InP (No. 216), ordered alloy with Y on 1 of 8 In sites, neutral In7YP8 cell of symmetry F-43m by r2SCAN (remark: good to about 1 Å³) => volume change per Y atom (from the pure host) 11.9 Å³